Computed values

Within HSE06, Mg$_2$NbPd$_3$ (space group P4/mmm) (biaxially strained by -1% in the (100) plane) is found to have a volume per atom of 16 Å^3/atom.

Within PET-MAD-S 1.6+D3(BJ) (machine-learned potential), BaMgS2O8 (space group R-3) is found to have a volume per atom of 12 Å^3/atom.

Sc2N (space group P63mc) (+3.6% biaxial strain in the (11-20) plane) was studied in LDA, where its volume per atom equals 16 Å^3/atom.

Within MS2, RbKSeS (space group P3m1) is found to have a volume per atom of 35 Å^3/atom.

InGa$_5$NPAs$_4$ (space group Pmm2) was studied in PBEsol, where its volume per atom equals 21 Å^3/atom.

Within AM05, Sr$_2$NbO$_4$ (space group I4/mmm) is found to have a volume per atom of 15 Å^3/atom.

Within rVV10, MoTaSnSe$_6$ (space group P3m1) is found to have a volume per atom of 24 Å^3/atom.

Within HSE06, Ta$_3$Rh$_5$ (space group Cmmm) (biaxially strained by -1.6% in the (001) plane) is found to have a volume per atom of 15 Å^3/atom.